Calculated properties

r²SCAN gives LiSbS2 (space group No. 148) an average LO phonon energy of 34 meV. r²SCAN predicts that LuCuS2 (space group No. 62) has an average LO phonon energy of 33 meV.